Simulation summary

Q: What does r2SCAN+rVV10 give for a surface W atom (bonded to 10 W, and to In of the adsorbate; level with the adsorbate-free surface's top heavy atom; one of 3 alike) beside reacted InCl3 (split into In (on W) and 3 × Cl (on W)) on uncovered (110) face of tungsten (at a coverage of 0.88/nm²) (remark: other products may be lower)?
A: The minimum W–W bond length is 2.65 Å, the longest W–W bond length is 3.25 Å and the bond length between surface W and adsorbate In is 2.80 Å.